{"formula": "rock-salt LaS", "sg": "Fm3̄m, #225", "xc": "DFT-r2SCAN", "incompressibility [GPa]": 85, "lab value": "bulk modulus = 89 GPa"}
{"formula": "alpha-Zr", "sg": "P6₃/mmc, #194", "xc": "PET-OMAD-S (machine-learned potential)", "incompressibility [GPa]": 88, "lab value": "bulk modulus = 91 GPa (polycrystal, crystal bar)"}